Calculated properties

Q: What does MACE-MPA-0 (machine-learned potential) give for rhombohedral ordered Zn0.75Hg0.25Te (space group No. 160)?
A: The volume per atom is 31.5 Å^3/atom.

Task: estimate the PET-MAD-S 1.6 (machine-learned potential) result for Pb4Se2STe (space group Cm) (-1% uniaxial strain along [001]).
Answer: frequency of the lowest Γ-point optical mode (negative values denote imaginary frequencies) 26.41 1/cm